amorphous InGaZnO4 (cooled at 270 K/ps), O atom (bonded to 3 In and 1 Ga; 3.98 Å from the defect) at an O vacancy (charge +2; the missing O was bonded to 2 In and 2 Zn; nearest metals In at 2.2 Å, In at 2.4 Å, Zn at 2.7 Å, Zn at 2.9 Å and Zn at 3.1 Å) by HSE06 on r2SCAN geometries (remark: such values missed their lab check; a learned potential made the glass) -> quadrupole coupling C_Q of ¹⁷O 2.58 MHz
SiHBr3 adsorbed on Si-terminated C54-TiSi2(111) by detailed balance with unit sticking on rev-vdW-DF2 (remark: this method missed its lab check on binding energies; some starts fell apart, so it may be short-lived) -> log10 of the desorption rate constant in s⁻¹ (200 °C) 12.5, log10 of the desorption rate constant in s⁻¹ (300 °C) 13.2, log10 of the desorption rate constant in s⁻¹ (400 °C) 13.6